With r²SCAN+rVV10, we obtain for TiO₂:Zn,Sb (rutile, 1 Zn_Ti + 2 Sb_Ti in 16 f.u.) (stress-free P1 structure, lowest-energy arrangement identified) (remark: not checked against measurements; the rutile cell can't hold a distortion that may lower it; its symmetry isn't settled) an ECN of Sb of 6, a largest Sb displacement magnitude u_max from ideal positions of 0.05 Å, an average Zn bond length of 2.045 Å, a minimum Zn bond distance d_min of 2.038 Å, an ECN of Zn of 6 and a largest Zn displacement magnitude u_max from ideal positions of 0.02 Å.